Simulation summary

bare W(110) versus amorphous Si3N4 with surface densities of 4.3 nm⁻² NH2 and 4.3 nm⁻² NH, initial uptake of triisobutylaluminium with no inhibitor, at 10 Pa precursor; transition-state theory on rev-vdW-DF2//r2SCAN+rVV10 (no better than guessing on published processes) (remark: this method missed its lab check on sticking probabilities; first steps on ideal surfaces, not a film's selectivity; one patch of a glass that a learned potential made; the limits are for a further step that takes 1 s or no time; the slab has a lower form; this approach missed its lab check on selectivity; uptake on Si3N4 is rough; uptake on W(110) may be too high); lower limit of log10 of the uptake rate on W(110) over that on Si3N4 (250 °C): 0.0; upper limit of log10 of the uptake rate on W(110) over that on Si3N4 (250 °C): 3.5